Computed values

* B diffusion along the Σ11 (332)[1-10] symmetric tilt grain boundary in bcc W: r2SCAN (remark: this method missed its lab check) E_seg relative to the most stable bulk W site (negative = bound) -2.97 eV